Formula; Symmetry; Theory; Result
WB2Se3S; Cm; HSE06; theoretical least direct gap 1.98 eV
LiMgGa; P3m1; PBEsol; "density 3.22 g/cm³; states at Fermi level 0.26 per eV per atom"